DFT results

Formula  Symmetry  Method  Result
ZnGa  Pnma  DFT (r2SCAN)  volume 16.6 Å³ per atom
Ba₂CdO₃  Immm  DFT (r2SCAN)  crystal density 6.39 g/cm3; cohesive energy 4.50 eV/atom
Ba₄LaSbTe₄  I4/mmm  r²SCAN+rVV10  calculated E_P at the smallest direct gap 1.22 eV
Al3BC3  P63/mmc  r²SCAN+rVV10  effective mass of electrons 0.69 mₑ